clean TiN(100), Br atom (bonded to Ti of the surface) of reacted SiBr4 (split into Br3Si (on Ti) and Br (on Ti)), coverage 0.86 × 10¹⁴ cm⁻²
functional: r²SCAN ΔSCF on r²SCAN+rVV10 geometries
remark: its lab check passed, but had no case like this; other products may be lower
Br 3d5/2 core-level binding energy relative to EF (calibrated against one experimental peak): 68.34 eV